NiPd2Zn(110) slab (Fm-3m) / DFT (r2SCAN) / WF 4.53 eV